DFT results

Within DFT (r2SCAN), B₃CNb₃ (110) (space group Cmcm) (Nb-terminated, with Nb and C beneath) is found to have a surface energy of 3.5 J/m2. Within DFT (r2SCAN), BaLa₂O₅Zn (112) (space group I4/mcm) (terminated by half a layer of Zn₂O₂, with O beneath) is found to have a surface energy of 1.0 J/m2.